First-principles data

TASK predicts that a tin dopant on an aluminum site in Co2FeAl [Fm-3m] (1-in-8 replacement) (remark: doubtful) has a density of states within about 0.4 eV of the Fermi energy of 0.413 states/eV per atom and a spin polarization ratio near the Fermi energy of -16.00 %. HSE06 gives a neutral yttrium vacancy in YRu2Zn2C [P4/mmm] (supercell size: 24 atoms) a density of states within about 0.4 eV of the Fermi energy of 0.341 states/eV per atom. r²SCAN predicts that Th3P4-type La3Te4 has a density of states within about 0.4 eV of the Fermi energy of 0.801 states/eV per atom. r²SCAN predicts that a nickel dopant on a platinum site (next to 8 Al and 4 Pt) in MnPt3Al2 [P4/mmm] (1-in-12 replacement) has a density of states within about 0.4 eV of the Fermi energy of 0.319 states/eV per atom, a total magnetic moment per cell of 0.000 μ_B and a largest single-site spin moment (m_max) of 4.207 μ_B.